Simulation summary

| formula | space group | case | functional | remark | result | experiment |
|---|---|---|---|---|---|---|
| MgCd₄Zn₃O₈ | Pm, no. 6 | - | DFT-PBEsol | doubtful: the gap is so narrow that the bands may be inverted | m_h* (harmonic average over directions) 0.198 m_e | - |
| K₃ScCl₆ | Fm-3m, no. 225 | - | DFT-PBEsol | doubtful | m_h* (harmonic average over directions) 2.092 m_e | - |
| ordered As₂Se₁.₅S₁.₅ | - | 2D sheet | DFT-PBEsol | - | m_h* (harmonic average over directions) 0.500 m_e | - |
| KLiTa₂O₆ | Pmm2, no. 25 | - | DFT (LDA) | doubtful | m_h* (harmonic average over directions) 1.707 m_e | - |
| ordered Mg₀.₂Zn₀.₈O | R3m, no. 160 | - | DFT-PBE | - | m_h* (harmonic average over directions) 0.569 m_e | - |
| ordered Ga₀.₆₂₅Al₀.₃₇₅Se | P3m1, no. 156 | +2% isotropic strain within the (0001) plane | PBE+D3(BJ) | - | m_h* (harmonic average over directions) 0.245 m_e; E_strained − E_unstrained 6.153 meV per atom; avg. in-plane stress (+ = tension) 2.081 GPa | - |
| TiO₂-II | Pbcn, no. 60 | ε_[010] = -1%, uniaxial | DFT-PBE | - | m_h* (harmonic average over directions) 2.036 m_e; E_strained − E_unstrained 0.719 meV per atom; applied uniaxial stress (σ > 0 for tension) -2.000 GPa | unstrained TiO2 (anatase, I41/amd): hole mass 0.8 m_e (298 K) |
| TaNbO₅ | Pmc2₁, no. 26 | ε_[100] = -4.5%, uniaxial | DFT-PBE | - | m_h* (harmonic average over directions) 1.572 m_e | - |